Q: What does r2SCAN on HSE06 geometries give for the F$_{\mathrm{N}}$–Fe$_{\mathrm{Ga}}$ center in wurtzite GaN [P6$_{3}$mc] (charge +2, spin 5/2, about Cs symmetry, nucleus: Ga with 4 N at 1.94 to 1.95 Å, 3.23 Å from the atom with the most spin)?
A: The quadrupole coupling eQVzz/h of ⁶⁹Ga is -6.31 MHz and the net spin on the atom (in its Voronoi cell) is 0.015 electrons.

Task: estimate the DD-PBE0 on HSE06 geometries result for the Ca$_{\mathrm{Ga}}$–V$_{\mathrm{O}}$ center in beta-Ga$_{2}$O$_{3}$ [C2/m] (charge +3, spin 1, on the Ga site with 4 O at a mean 1.84 Å and the O site with 3 Ga at a mean 1.91 Å, about C1 symmetry, nucleus: Ga with 4 O at 1.82 to 1.86 Å, 3.38 Å from the atom with the most spin) (remark: the sign means little, as η is near 1).
Answer: quadrupole coupling eQVzz/h of ⁶⁹Ga 17.4 MHz